DFT results

crystal	symmetry	case	method	frequency below which heat is carried (50%) [cm-1]	frequency below which heat is carried (90%) [cm-1]
monoclinic La$_{13}$Gd$_{3}$O$_{24}$	C2	evaluated at temperature T = 600 K	DFT (r2SCAN)	45	97
tetragonal Zr$_{2}$Pd$_{2}$GaBi	I$\bar{4}$2d	evaluated at temperature T = 600 K	DFT (r2SCAN)	45	103
Cs2PdI2Br4	I4/mmm, No. 139	at 300 K	r2SCAN+rVV10	27	54
tetragonal Hf$_{5}$Si$_{4}$	P4$_{1}$2$_{1}$2	evaluated at temperature T = 600 K	DFT (r2SCAN)	52	78
orthorhombic BaZnOS	Cmcm	evaluated at temperature T = 300 K	DFT (r2SCAN)	48	167
cinnabar-type HgSe	P3$_{2}$21	evaluated at temperature T = 300 K	r2SCAN+rVV10	23	85
monoclinic Sr$_{3}$CaSn$_{4}$O$_{12}$	Pm	evaluated at temperature T = 300 K	DFT (r2SCAN)	65	258
BaCoOS	Cmcm	at 300 K	DFT (r2SCAN)	49	175
hexagonal Na$_{2}$O$_{2}$	P$\bar{6}$2m	evaluated at temperature T = 300 K	DFT (r2SCAN)	94	244
hexagonal Tb$_{3}$FeGaS$_{7}$	P6$_{3}$	evaluated at temperature T = 300 K	DFT (r2SCAN)	32	107
rhombohedral Sr$_{6}$YCr(BO$_{3}$)$_{6}$	R$\bar{3}$	evaluated at temperature T = 600 K	r2SCAN+U	55	157
orthorhombic CrWO$_{4}$	Cmmm	evaluated at temperature T = 300 K	r2SCAN+U	100	254
triclinic CaFeP$_{2}$O$_{7}$	P$\bar{1}$	evaluated at temperature T = 300 K	r2SCAN+U	106	344
monoclinic SrCoP$_{2}$O$_{7}$	P2$_{1}$/c	evaluated at temperature T = 300 K	r2SCAN+U	57	136
CrVO4-type InPO$_{4}$	Cmcm	evaluated at temperature T = 300 K	DFT (r2SCAN)	64	165
orthorhombic BaLu$_{2}$O$_{4}$	Pnma	evaluated at temperature T = 600 K	DFT (r2SCAN)	59	137
tetragonal Mg$_{2}$ZnMnO$_{4}$	I$\bar{4}$2m	evaluated at temperature T = 300 K	r2SCAN+U	89	226
cubic LiFe$_{5}$O$_{8}$	P4$_{3}$32	evaluated at temperature T = 600 K	r2SCAN+U	52	105
rhombohedral Ca$_{2}$BiSbO$_{6}$	R3	evaluated at temperature T = 600 K	DFT (r2SCAN)	52	212
trigonal Cu$_{2}$ScAlO$_{4}$	P$\bar{3}$m1	evaluated at temperature T = 600 K	DFT (r2SCAN)	116	337
AgRuTeO6	P-31c	at 300 K	DFT (r2SCAN)	62	252
orthorhombic CuMnSbS$_{4}$	Imma	evaluated at temperature T = 600 K	DFT (r2SCAN)	40	93
monoclinic Cu$_{2}$MgSiSeS$_{3}$	Cm	evaluated at temperature T = 600 K	DFT (r2SCAN)	35	90
monoclinic Yb(OH)$_{2}$Cl	P2$_{1}$/m	evaluated at temperature T = 300 K	r2SCAN+rVV10	54	156
HoHO	F-43m	at 600 K	DFT (r2SCAN)	95	156
monoclinic MgFeCr$_{4}$O$_{8}$	Cm	evaluated at temperature T = 300 K	r2SCAN+U	70	213
rhombohedral Ba$_{7}$Sn(BO$_{3}$)$_{6}$	R$\bar{3}$	evaluated at temperature T = 300 K	DFT (r2SCAN)	37	113
6H-perovskite Ba$_{3}$CoSb$_{2}$O$_{9}$	-	evaluated at temperature T = 600 K	r2SCAN+U	80	402
monoclinic SrMnN$_{2}$	P2$_{1}$/c	evaluated at temperature T = 300 K	DFT (r2SCAN)	56	187
trigonal Na$_{3}$ScBr$_{6}$	P$\bar{3}$1c	evaluated at temperature T = 300 K	r2SCAN+rVV10	22	100
monoclinic ordered In$_{0.75}$Ga$_{0.25}$N	Cm	evaluated at temperature T = 300 K	DFT (r2SCAN)	74	155
rhombohedral Mg$_{3}$IrO$_{6}$	R$\bar{3}$	evaluated at temperature T = 300 K	DFT (r2SCAN)	68	184